According to DFT (r2SCAN), intermetallic AuAg4In3 (P-6m2) (remark: doubtful) has a N(E) within ~0.2 eV of EF of 0.335 states/eV per atom.
At the DFT (PBEsol) level, Ti2HfCN2 (Immm) shows a mean atomic volume of 10.3 Å³ per atom.
According to PET-MAD-S 1.6+D3(BJ) (machine-learned potential), Y3Sc2InN6 (yttrium scandium indium nitride) (Pm) has a Hill shear modulus of 115.2 GPa and a Hill-averaged Young's modulus of 281.3 GPa.
According to DFT (r2SCAN), ScB2As3 (Cmc21) (P = 16 GPa) has a N(E) within ~0.4 eV of EF of 0.234 states/eV per atom.
At the DFT (PBE) level, MgPb4Se3Te2 (Cm) (+0.75% shear strain between [100] and [010]) (remark: doubtful) shows an electron effective mass of 0.21 m_e.
Experimentally, unstrained ZnSe (wurtzite, P63mc) has a band gap of 2.8 eV (300 K, direct). According to DFT (r2SCAN), hexagonal zinc selenide (biaxially strained by +2% in the (0001) plane, cell otherwise fixed) has a theoretical energy band gap of 1.86 eV.
According to DFT (PBE), ordered Hf0.5Zr0.5O2 (P-4m2) (uniaxial strain ∥ [110]: -0.8%) has a cell parameter a of 3.595 angstrom, a c-axis lattice parameter of 5.262 angstrom, a D_calc of 8.150 g/cm^3, an average nearest-neighbor distance ⟨dNN⟩ of 2.069 angstrom, a shortest O–neighbor distance in the first coordination shell of 2.063 angstrom and a longest O bond length in the first coordination shell of 2.074 angstrom.
According to GLLB-SC, sodium tetrafluoroaurate (NaAuF4) (I4/mcm) (remark: doubtful) has a directionally averaged hole effective mass (harmonic mean) of 2.644 m_e.